Computed values

formula, space group, system, theory, remark, result
Ag3NbSe2Te2, Fmm2, -, HSE, -, ρ 6.308 g/cm^3; average nearest-neighbor distance 2.586 Å; a 10.29 Å; lattice parameter b 12.79 Å; unit cell dimension c 6.639 Å; average Ag-site bond length (6 nearest neighbors) 3.063 Å
Nb2CoCu, I4/mmm, -, r²SCAN, -, density of states within about 0.2 eV of the Fermi energy 0.848 states/eV per atom; GH 47.25 GPa; polycrystalline Young's modulus (Hill) 130.8 GPa; elastic constant C11 220.3 GPa; elastic constant C12 207.6 GPa; elastic constant C13 146.1 GPa
1T-SnS2, -, -, rev-vdW-DF2, -, volume 23 Å^3/atom
tetragonal MnCo2Fe9, P4/mmm, -, PET-OMat-S (machine-learned potential), -, elastic constant C44 159.8 GPa; ν_VRH -0.126; polycrystalline P-wave velocity 3.993 km/s; transverse wave speed cT in a polycrystalline solid 2.977 km/s; Debye temperature from elastic wave velocities 432.4 K
tetragonal ScSbS, P4/nmm, +3% uniaxial strain along [001], GGA-PBEsol, -, density of states within about 0.2 eV of the Fermi energy 0.124 states/eV per atom; strain-induced change in total energy 7.584 meV/atom; σ_uniaxial (tensile > 0) 3.760 GPa
hexagonal Ni7Pd2, P-62m, -, HSE, doubtful: the cell isn't fully relaxed, formation energy 0.0 eV per atom
hexagonal VReSe2Te2, P-6m2, on the lattice of MoReSe2Te2, rev-vdW-DF2, -, density of states within about 0.2 eV of the Fermi energy 0.604 states/eV per atom; spin polarization P close to the Fermi level -23.41 %; maximum spin magnetic moment on a single atom 0.784 μB
scheelite-type CaMoO4, -, +6.75% shear strain between [110] and [001], GGA-PBEsol, -, average electron effective mass 2.74 m_0